DFT results

| compound | case | method | remark | result |
|---|---|---|---|---|
| clean α-Al2O3(0001) surface | surface Al atom (bonded to 3 O, and to N of the adsorbate; 0.4 Å above the adsorbate-free surface's top heavy atom) beside intact adsorbed SiH2(NMe2)2, adsorbate coverage of 0.73 per nm² | r2SCAN ΔSCF on r2SCAN+rVV10 geometries | its lab check passed, but had no case like this; partly dissociated, with a bond stretched by over 18%; a bond of the surface opens | Al 2p3/2 binding energy shift relative to the substrate peak -0.32 eV; ΔBE_initial(Al 2p3/2) vs. substrate peak -0.56 eV; final-state component of the Al 2p3/2 CLS (referenced to the substrate line) 0.24 eV |
| AlN(10-10) with one OH on each surface Al atom and one H on each surface N atom | Al atom (bonded to 3 Cl, and to O of the surface) of intact adsorbed AlCl3, adsorbate coverage of 1.08 per nm² | HSE06 ΔSCF on r2SCAN+rVV10 geometries | not checked against measurements; the surface is metastable, as it has a lower form; a bond of the surface opens | Al 2p3/2 chemical shift referenced to the aluminum atom bonded to 3 Cl in the free AlCl3 molecule -3.69 eV |